1. Li2LaYTe4 in P2/m, neutral Li-on-Y antisite, 32-atom cell, from the pure elements: GGA-PBEsol ΔEf 3.70 eV